Compound; System; Functional; Remark; Result
CuCl2(001); ligand transfer Cl* + H(Me2amd) → Me2amd* + HCl (Me2amd = N,N'-dimethylacetamidinate), which hands Me2amd to a top Cu atom (originally bonded to 4 Cl), 1.67 nm² cell; rev-vdW-DF2//r2SCAN+rVV10; "r2SCAN+rVV10 missed its lab check on barriers; a higher saddle may lie on the way; a lower magnetic state may exist; a lower path may exist; a surface atom is also pulled from its site; its electronic state is in doubt; the saddle may be that of another motion"; "barrier height measured from the adsorbed state 1.69 eV; transition state energy with respect to the separated reactants 0.93 eV; ETS − E_products(ads) 0.09 eV"
slab of Si(111) in which every first-layer atom is bonded to one CH3; etch step (*Si)3Si(CH3) + H2O(g) + H2O(g) → (*Si)2Si(CH3)(OH) + *SiH + H2O(g) (H2O breaking the Si-Si back bond, with a second H2O as the proton's relay), 1.15 nm² cell; HSE06-D3(BJ)//r2SCAN+rVV10 with a ωB97M-V cluster correction; "r2SCAN+rVV10 missed its lab check on barriers; a higher saddle may lie on the way; the saddle covers only a later part of the step"; "barrier height ΔE‡ above the adsorbed pre-reaction complex 3.65 eV; TS energy relative to isolated reactants 3.21 eV"
Si0.5Ge0.5(100)-(2×1) surface, each dimer atom capped by one H; "etch step (*Ge)GeF3 + HF(g) → *GeH + GeF4(g) (HF breaking the last Ge-Ge back bond; once the site has reacted with 2 HF), 1.22 nm² cell"; r2SCAN+rVV10; "this method missed its lab check on barriers; a lower path may exist; one random arrangement of the alloy"; "barrier height measured from the adsorbed state 2.07 eV; transition state energy with respect to the separated reactants 1.63 eV; ETS − E_products(ads) 1.58 eV"
a-SiO2 surface, OH coverage 4.1 nm⁻²; "reaction O-H* + (O)2SiHCl* → (O)3SiH* + HCl (later ligand exchange; following O-H* + SiHCl3 → O-SiHCl2* + HCl and then O-H* + O-SiHCl2* → (O)2SiHCl* + HCl; the grafted Si is bonded to two O of the surface), 1.45 nm² cell"; r2SCAN+rVV10; "this method missed its lab check on barriers; may be largely strain; one patch of a glass that a learned potential made"; "activation energy barrier (Ea) 2.16 eV; barrier for the back reaction of the adsorbed products 0.41 eV"
amorphous Al2O3 with 7.2 OH per nm²; reaction PH3 → PH2* + H* (with the H going to the surface's O), 1.11 nm² cell; ωB97M-V//r2SCAN+rVV10; "r2SCAN+rVV10 missed its lab check on barriers; includes a surface proton's move; one patch of a glass that a learned potential made; other bonds change too; the slab has a lower form"; barrier height measured from the adsorbed state 1.48 eV
otherwise H-saturated 4H-SiC(0001); "reaction NH2* → NH* + H* (decomposition of an adsorbed fragment; the group's H moves to a surface Si atom that is two bonds from its site) at two neighbouring top atoms (Si-NH2 and bare Si), 0.98 nm² cell"; r2SCAN+rVV10; this method missed its lab check on barriers; "activation energy barrier (Ea) 1.76 eV; barrier for the reverse reaction 0.72 eV"
bare Co(0001); "reaction Ru(tmm)(CO)3 → C7H5O3Ru* + H* (by C-H scission; Ru(tmm)(CO)3 = tricarbonyl(trimethylenemethane)ruthenium), 0.84 nm² cell"; optB88-vdW//r2SCAN+rVV10; "r2SCAN+rVV10 missed its lab check on barriers; the adsorbed molecule has a nearly broken bond"; barrier height measured from the adsorbed state 0.58 eV
bare Ru(0001); "reaction Ru(cymene)(chd) → C16H21Ru* + H* (by C-H scission; Ru(cymene)(chd) = (1,3-cyclohexadiene)(p-cymene)ruthenium), 1.01 nm² cell"; rev-vdW-DF2//r2SCAN+rVV10; "r2SCAN+rVV10 missed its lab check on barriers; a higher saddle may lie on the way; crowded by its periodic images; the adsorbed molecule has a nearly broken bond"; barrier height measured from the adsorbed state 0.91 eV
H:InP(001)-2×2; "reaction Zn(CH3)2(g) + H* → ZnCH3* + CH4(g) (exchange with a surface group; the molecule's C atom bonds to the surface group's H atom, and the rest of the molecule stays on the surface) at a surface P atom, one H on each dimer, 1.39 nm² cell"; r2SCAN+rVV10; not checked against measurements; "ΔE‡ (from the adsorbed state) 1.06 eV; ETS relative to separated reactants 0.43 eV; barrier for the back reaction of the adsorbed products 1.84 eV; maximum uphill energy along the full pathway through desorption, from any state to any later one 1.06 eV"
clean (100)-oriented TiN surface; "reaction [C6H5N]H* + Ru(EtCp)(dmpd) → [C6H5N]Ru(EtCp)* + Hdmpd (Ru(EtCp)(dmpd) = (2,4-dimethylpentadienyl)(ethylcyclopentadienyl)ruthenium) at a full inhibitor layer of aniline (bound by aniline → C6H6N* + ½ H2; 4.5 per nm²), less one molecule per cell,, 1.78 nm² cell"; rev-vdW-DF2//r2SCAN+rVV10; "not checked against measurements; from a constrained structure, not a true saddle; its electronic state is in doubt"; barrier height measured from the adsorbed state 4.93 eV
bare W(110) surface; reaction Ru(tmm)(CO)3 → Ru(tmm)(CO)2* + CO* (Ru(tmm)(CO)3 = tricarbonyl(trimethylenemethane)ruthenium), 1.13 nm² cell; optB88-vdW//r2SCAN+rVV10; "r2SCAN+rVV10 missed its lab check on barriers; the adsorbed molecule has a nearly broken bond"; barrier height measured from the adsorbed state 0.39 eV
bare Mo(110); "reaction Hf(NEtMe)4 → C12H31HfN4* + H* (by C-H scission; Hf(NEtMe)4 = tetrakis(ethylmethylamido)hafnium), 1.12 nm² cell"; rev-vdW-DF2//r2SCAN+rVV10; "r2SCAN+rVV10 missed its lab check on barriers; crowded by its periodic images"; "barrier height measured from the adsorbed state 0.45 eV; ETS relative to the separated reactants -2.73 eV"
hydroxylated m-HfO2(-111), OH_t = 2.3 nm⁻² and OH_br = 2.3 nm⁻² (t = terminal, br = bridging); reaction O-H* + AlEt3 → O-AlEt2* + C2H6 (first ligand exchange), 1.31 nm² cell; RPBE//r2SCAN+rVV10; "r2SCAN+rVV10 missed its lab check on barriers; other bonds change too"; "ΔE‡ (from the adsorbed state) 0.42 eV; ETS relative to separated reactants 0.19 eV; barrier for the back reaction of the adsorbed products 1.18 eV"
uncovered GaN (10-10) crystal face; etch step CH2F2(g) → CH2F (on 1 N) + F (on 1 Ga) (CH2F2 breaking its C-F bond), 0.99 nm² cell; HSE06-D3(BJ)//r2SCAN+rVV10; not checked against measurements; "barrier height ΔE‡ above the adsorbed pre-reaction complex 1.58 eV; TS energy relative to isolated reactants 1.00 eV; reverse activation barrier 3.63 eV; overall energy barrier (largest rise from any state to a later one) 1.58 eV"
H/Ge(001)-(2×1); "reaction SiH4(g) + H* → SiH3* + H2(g) (exchange with a surface group; the molecule's Si atom gives one of its own H atoms to the leaving group, and takes the surface's) at a surface Ge atom, 2.56 nm² cell"; ωB97M-V//r2SCAN+rVV10 with a CCSD(T) cluster correction; not checked against measurements; "ΔE‡ (from the adsorbed state) 2.63 eV; ETS relative to separated reactants 2.36 eV; barrier for the back reaction of the adsorbed products 2.68 eV; maximum uphill energy along the full pathway through desorption, from any state to any later one 2.63 eV"
β-Si3N4(0001) with 6.0 NH2 and 6.0 NH per nm²; reaction N-H* + SiMe3(NMe2) → N-SiMe2(NMe2)* + CH4 (first ligand exchange), 1.50 nm² cell; r2SCAN+rVV10; this method missed its lab check on barriers; "ΔE‡ (from the adsorbed state) 2.44 eV; ETS relative to separated reactants 1.89 eV; barrier for the back reaction of the adsorbed products 3.02 eV; maximum uphill energy along the full pathway through desorption, from any state to any later one 2.44 eV"